Simulation summary

crystal  space group  case  theory  remark  result
ZnInPS (11-20)  R3m  slab thickness = 12.0 Å  DFT-HSE06  -  ⟨d<sub>NN</sub>⟩ 2.391 Å; z<sub>max</sub> − z<sub>min</sub> of the slab's atomic positions 10.88 Å; min. internuclear distance 2.337 Å
Ta<sub>2</sub>VRu<sub>5</sub> (100)  Pbam  slab thickness = 10.7 Å  DFT-r2SCAN  -  ⟨d<sub>NN</sub>⟩ 2.486 Å; z<sub>max</sub> − z<sub>min</sub> of the slab's atomic positions 9.490 Å; min. internuclear distance 2.284 Å
SrSnS<sub>2</sub> (100)  Pmn2<sub>1</sub>  slab thickness = 8.3 Å  DFT-PBEsol  -  ⟨d<sub>NN</sub>⟩ 2.689 Å; z<sub>max</sub> − z<sub>min</sub> of the slab's atomic positions 7.644 Å; min. internuclear distance 2.552 Å
Ti<sub>4</sub>Ir<sub>3</sub>  -  (10-10) thin film, roughly 13 Å in thickness, outermost Ti sites occupied by Nb  DFT-PBEsol  -  ⟨d<sub>NN</sub>⟩ 2.540 Å; thickness between the outermost atoms 12.29 Å; substituent–host NN distance in the slab 2.564 Å
PtPd<sub>8</sub>Zn<sub>2</sub> (100)  C2/m  slab thickness = 13.4 Å  DFT-r2SCAN  -  ⟨d<sub>NN</sub>⟩ 2.686 Å; z<sub>max</sub> − z<sub>min</sub> of the slab's atomic positions 12.67 Å; min. internuclear distance 2.616 Å
Ag3AsS4  I-42m  (100) surface, 8.4 Å film  DFT-HSE06  -  ⟨d<sub>NN</sub>⟩ 2.278 Å; z<sub>max</sub> − z<sub>min</sub> of the slab's atomic positions 8.637 Å; min. internuclear distance 2.141 Å
CaNi4Si2  I4/mcm  (101) surface, 5.1 Å film  DFT-r2SCAN  doubtful: the cells may differ in a second way, such as a distortion that only some of them made, so their differences needn't come from the stated change  ⟨d<sub>NN</sub>⟩ 2.360 Å; z<sub>max</sub> − z<sub>min</sub> of the slab's atomic positions 4.476 Å; min. internuclear distance 2.275 Å
TbAu2Si2(100) slab  I4/mmm  4.2 Å film  DFT-PBEsol  -  ⟨d<sub>NN</sub>⟩ 2.590 Å; z<sub>max</sub> − z<sub>min</sub> of the slab's atomic positions 2.251 Å; min. internuclear distance 2.489 Å
TiNb<sub>2</sub>C (10-10)  P6<sub>3</sub>/mmc  slab thickness = 8.0 Å  DFT-r2SCAN  -  ⟨d<sub>NN</sub>⟩ 2.281 Å; z<sub>max</sub> − z<sub>min</sub> of the slab's atomic positions 6.616 Å; min. internuclear distance 2.111 Å
TiVAl<sub>2</sub> (110)  P4/mmm  slab thickness = 9.6 Å  DFT-r2SCAN  -  ⟨d<sub>NN</sub>⟩ 2.676 Å; z<sub>max</sub> − z<sub>min</sub> of the slab's atomic positions 7.765 Å; min. internuclear distance 2.591 Å
Ba<sub>3</sub>Ca (110)  P4/mmm  slab thickness = 6.8 Å  DFT-r2SCAN  -  ⟨d<sub>NN</sub>⟩ 3.988 Å; z<sub>max</sub> − z<sub>min</sub> of the slab's atomic positions 3.664 Å; min. internuclear distance 3.905 Å
GaP  R-3m  (0001) surface, 19.1 Å film  DFT-r2SCAN  -  ⟨d<sub>NN</sub>⟩ 2.302 Å; z<sub>max</sub> − z<sub>min</sub> of the slab's atomic positions 16.75 Å; min. internuclear distance 2.206 Å
MgInSnBi (110)  P4mm  slab thickness = 9.7 Å  DFT-r2SCAN  -  ⟨d<sub>NN</sub>⟩ 3.072 Å; z<sub>max</sub> − z<sub>min</sub> of the slab's atomic positions 7.608 Å; min. internuclear distance 2.912 Å
PbS  P21/m  (010) surface, 8.0 Å film  DFT-PBEsol  -  ⟨d<sub>NN</sub>⟩ 2.653 Å; z<sub>max</sub> − z<sub>min</sub> of the slab's atomic positions 5.692 Å; min. internuclear distance 2.595 Å
Ca<sub>4</sub>BiTe<sub>2</sub>Br (100)  I4/mmm  slab thickness = 12.5 Å  DFT-HSE06  -  ⟨d<sub>NN</sub>⟩ 3.109 Å; z<sub>max</sub> − z<sub>min</sub> of the slab's atomic positions 9.970 Å; min. internuclear distance 3.052 Å
BaPd<sub>2</sub>SnSb (100)  P4/nmm  slab thickness = 7.0 Å  DFT-r2SCAN  -  ⟨d<sub>NN</sub>⟩ 2.815 Å; z<sub>max</sub> − z<sub>min</sub> of the slab's atomic positions 4.981 Å; min. internuclear distance 2.586 Å